First-principles data

| Formula | Symmetry | Case | Theory | Remark | Result |
|---|---|---|---|---|---|
| tetragonal SiS2 | I-42d | +1.6% biaxial strain in the (100) plane, other dimensions held | GLLB-SC | - | calculated Eg^dir 5.578 eV |
| chalcopyrite AgInTe2 | - | at 2 GPa | HISS | - | lowest optical phonon frequency at Γ (imaginary shown as negative) 29.51 cm-1 |
| YInGaAlP4 | Pm | - | PBEsol | - | harmonic average of the effective mass of holes over crystal directions 0.842 m_e |
| Hg3SeTe2 | I-4m2 | -0.75% uniaxial strain along [100] | BEEF-vdW | without LO-TO splitting | highest-frequency Γ mode without LO–TO splitting 133 cm-1 |